crystal, symmetry, system, method, remark, local spin population from Voronoi analysis [electrons]
diamond cubic Si, Fd-3m, "Cr on Si's site, charge 0, spin 1, about Td symmetry, nucleus: Si with 3 Si at 2.35 Å and 1 Cr at 2.44 Å, 2.44 Å from the atom with the most spin, mean of 4 alike", PBEsol on HSE06 geometries, may be spin-contaminated, -0.086